HSE06 predicts that interstitial Zn near the interface in model 2 of a-SiO2 on a-InGaZnO4 (3.9 Å into the amorphous SiO2 from interface 2, bonded to 3 O at charge +2, unbonded at charge 0) (remark: one site in one model; one charge is only metastable; not converged with the cell's size; its depth differs with its charge; this method missed its lab check) has an ε(+2/0) − E_VBM, a-SiO2 of 4.71 eV and a (+2/0) charge transition level below the CBM of amorphous SiO2 of 2.76 eV.